Calculated properties

Calculations on monoclinic (P21/c) Hf0.5Zr0.5O2 with S on 6.25% of the anion sites (zero external stress, random alloy modelled by one Hf16Zr16O60S4 SQS) with r2SCAN+rVV10 yield a mean static permittivity (at fixed strain) of 20.7, a lowest principal static permittivity (at fixed strain) of 17.5, a middle principal static permittivity (at fixed strain) of 21.4 and a highest principal static permittivity (at fixed strain) of 23.3. Calculations on the reaction O-H* + Hf(OiPr)4 → O-Hf(OiPr)3* + iPrOH (Hf(OiPr)4 = tetraisopropoxohafnium) at a full inhibitor layer of bis(dimethylamino)dimethylsilane (bound by SiMe2(NMe2)2 + H* → SiC4H12N* + C2H7N; 2.1 per nm²) on amorphous SiO2 with 4.1 OH per nm² (1.45 nm² cell) with ωB97M-V//r2SCAN+rVV10 (remark: not checked against measurements; an unconfirmed saddle; one patch of a glass that a learned potential made; the slab has a lower form) yield a transition-state energy (relative to the separated reactants) of -0.49 eV, an activation barrier (from the adsorbed state) of 0.76 eV and a shift of the transition-state energy by the inhibitor (inhibited less uninhibited surface, each at its best site) of 0.77 eV. Calculations on the reaction N-H* + TiCl4 → N-TiCl3* + HCl at a full inhibitor layer of acetylacetone (enol) (bound by Hacac + NH2* → C5H7O2* + NH3; 3.4 per nm²), less one molecule per cell, on amorphous Si3N4 with 4.3 NH2 and 4.3 NH per nm² (1.16 nm² cell) with r2SCAN+rVV10 (remark: not checked against measurements; its edge-sharing tetrahedra may be unusually reactive; one patch of a glass that a learned potential made; the slab has a lower form) yield a transition-state energy (relative to the separated reactants) of 0.89 eV, an activation barrier (from the adsorbed state) of 2.02 eV, a reaction energy (from the separated reactants to the adsorbed products) of 0.76 eV and a reaction energy (from the separated reactants to the separated products) of 0.50 eV. Calculations on C substituting for Si at the Σ9 (221)[1-10] symmetric tilt grain boundary in fluorite CoSi2 (substitutional at a Si site 2.8 Å from the GB plane, one solute per 1.27 nm²) with DFT-r2SCAN (remark: not checked against measurements) yield a segregation energy from a substitutional site in bulk CoSi2 (negative if bound) of -0.80 eV. Calculations on an isolated pair of neutral Sb and Lu atoms (lowest electronic state found, the interaction energy over the bare nuclei's repulsion) with scalar-relativistic r2SCAN (remark: not checked against measurements) yield a screening function (0.9 Å apart) of 0.00745, a screening function (1 Å apart) of 0.00527, a screening function (1.1 Å apart) of 0.00380, a screening function (1.2 Å apart) of 0.00274, a screening function (1.3 Å apart) of 0.00197 and a screening function (1.4 Å apart) of 0.00142. With rev-vdW-DF2, we obtain for the transition state for H penetration into the Ir(111) surface (weakest-bound atom of a 15.5 atoms/nm² H adlayer (9 per supercell), between its preferred adsorption site and its preferred subsurface site in the top 2.15 Å, others still adsorbed) a largest displacement of a host atom (in the cell, from all its H atoms together) of 0.24 Å and a strain energy of the host lattice (in the cell, from all its H atoms together) of 0.62 eV. Calculations on the gas-phase reaction Zn(dmp)2 → Zn(dmp) + dmp (dmp: 3-dimethylaminopropyl) with ωB97M-V//PBE0-D3(BJ) (remark: not checked against measurements) yield a bond dissociation enthalpy at 298 K of 329.6 kJ/mol, a Gibbs energy of reaction at 298 K and 1 bar of 260 kJ/mol, a Gibbs energy of reaction at 500 K and 1 bar of 211 kJ/mol and a Gibbs energy of reaction at 700 K and 1 bar of 162 kJ/mol. Calculations on the aqueous half-reaction [RuO2F(OH)2]⁻ + H2O + 2 H⁺ + 2 e⁻ ⇌ [RuF(OH)4(H2O)]⁻ with ωB97M-V/C-PCM//B3LYP-D4 with no outer waters (remark: the same calculation in ωB97M-V/SMD missed its lab check; a closed shell was kept, though an open one is lower) yield a standard reduction potential vs SHE of 1.11 V. With B2GP-PLYP-D3(BJ)//ωB97X-D3(BJ), we obtain for the gas-phase dissociative electron attachment e⁻ + 1-C4H8 → CH3CHCHCH2 + H⁻ (parent molecule: 1-butene) (remark: not checked against measurements) a thermochemical threshold energy at 0 K of 2.97 eV. Calculations on an O atom (bonded to 3 In; 2.93 Å from the defect) at an O vacancy holding one H (charge +1; as H on metal; the missing O was bonded to 3 In and 1 Ga; nearest metals Ga at 1.8 Å, In at 2.4 Å, In at 2.5 Å, In at 2.5 Å and Ga at 3.6 Å) in amorphous In-Ga-Zn-O (In:Ga:Zn = 2:1:2) with DFT-r2SCAN (remark: such values missed their lab check; a learned potential made the glass) yield a quadrupole coupling C_Q of ¹⁷O of 5.26 MHz and a field-gradient asymmetry η of 0.35. Calculations on an O atom (bonded to N) of intact adsorbed N2O on clean Rh(111) (areal coverage of 1.01 per square nanometer) with RPBE ΔSCF on r2SCAN+rVV10 geometries (remark: at best metastable, as a reacted form is lower) yield a core-level O 1s binding energy (from the Fermi level, calibrated to one measured line) of 530.64 eV. With transition-state theory on rev-vdW-DF2//r2SCAN+rVV10 (no better than guessing on published processes), we obtain for the initial uptake of bis(ethylcyclopentadienyl)ruthenium after the inhibitor chlorotrimethylsilane (100 Pa; a layer with a one-molecule gap in each cell wherever it stays) on bare Ru(0001) versus amorphous Si3N4 with 4.3 NH2 and 4.3 NH per nm² (precursor at 10 Pa) (remark: this method missed its lab check on sticking probabilities; first steps on ideal surfaces, not a film's selectivity; one patch of a glass that a learned potential made; the slab has a lower form; this approach missed its lab check on selectivity; uptake on Ru(0001) may be too high; uptake on Si3N4 is rough) a log10 of the uptake rate on Ru(0001) over that on Si3N4 (150 °C) of 24.3, a log10 of the uptake rate on Ru(0001) over that on Si3N4 (250 °C) of 20.7 and a log10 of the uptake rate on Ru(0001) over that on Si3N4 (350 °C) of 18.2. With PBEsol on rescaled r2SCAN geometries, we obtain for a free-standing 0.76 nm thick (110) film of Cu (Fm-3m) (6 atomic layers, with 5.5 H atoms/nm² adsorbed in an ordered layer on the top face, 300 K, current along [1-10]) (remark: not checked against measurements) a ballistic conductance per width of 7.05 G₀/nm, a ballistic conductance per cross-sectional area of 0.722 ×10¹⁵ S/m², a ratio to the bulk's ballistic conductance per area of 0.610, a ratio to the bulk's conductivity (at the same constant relaxation time) of 0.460 and a ratio to the clean film's ballistic conductance (along the same crystal direction) of 0.537. Calculations on an isolated Be⁰–Kr⁰ atom pair (energetically most favorable electronic state identified) with scalar-relativistic r2SCAN yield a highest occupied orbital energy (0.8 Å apart) of -3.42 eV, a highest occupied orbital energy (0.9 Å apart) of -3.56 eV, a highest occupied orbital energy (1 Å apart) of -3.60 eV, a highest occupied orbital energy (1.1 Å apart) of -3.60 eV, a highest occupied orbital energy (1.2 Å apart) of -3.57 eV and a highest occupied orbital energy (1.3 Å apart) of -3.55 eV. Calculations on polar orthorhombic Hf0.5Zr0.5O2 with Ti substituting for 6.25% of the cations (coherent with the (001) plane of the polar phase at -2% biaxial strain, in its own most stable orientation, one SQS supercell (Hf15Zr15Ti2O64)) with r2SCAN+rVV10 (remark: not checked against measurements) yield a shortest edge of the pseudocubic cell of 4.918 Å, a middle edge of the pseudocubic cell of 5.138 Å and a longest edge of the pseudocubic cell of 5.259 Å. Calculations on Ti_Mo defect in a free-standing 2H-MoSe2 monolayer with DFT-HSE06 yield a most stable charge with Fermi level in mid gap of -1 e, a highest stable charge of 0.00 e and a lowest stable charge of -2 e.